- Sc4Rh2PdSn in R-3m: r2SCAN minimum Sc–Pd interatomic distance 2.74 Å, minimum Sc–Rh interatomic distance 2.79 Å, minimum Sc–Sn interatomic distance 2.93 Å
- Sn₄Au₃PtSr₂ in #115: r2SCAN DOS(EF) (with SOC) 0.45 per eV per atom
- gadolinium orthoniobate (GdNbO₄) in #88: r2SCAN energy above the convex hull 0.0 meV per atom, cohesive energy 7.05 eV atom⁻¹, mass density 6.80 g/cm³
- Zn₂CuCsCl₆ in #15: r2SCAN+rVV10 m*h,∥c 9.6 m₀
- WTaSe₄ in #187: r2SCAN+rVV10 real relative permittivity (n² − k²) at 633 nm 12, imaginary dielectric function ε2(633 nm) 4.0
- K2SrThSe4 in P2/m: r2SCAN+rVV10 K 3p electron count per atom (filled states) 6.0, VBM-referenced center of mass of the occupied K 3p partial DOS -12.93 eV, Th 6d electron count per atom (filled states) 2.3, Th 5f electron count per atom (filled states) 0.6, VBM-referenced center of mass of the occupied Th 5f partial DOS -0.83 eV, Se 4p electron count per atom (filled states) 5.0
- BaPt(CN)₄·4H₂O in #15: r2SCAN+rVV10 principal component of the electric field gradient at the barium site 2.64 ×10²¹ V/m², EFG asymmetry parameter η at the Ba site 0.81, magnitude of e²qQ/h at the Ba site 15.1 MHz, highest Ba NQR frequency 8.33 MHz
- ZnTi₂ZrN in #123: r2SCAN minimum Ti–N interatomic distance 2.05 Å, minimum Zr–N interatomic distance 2.23 Å, minimum Zr–Zn interatomic distance 2.89 Å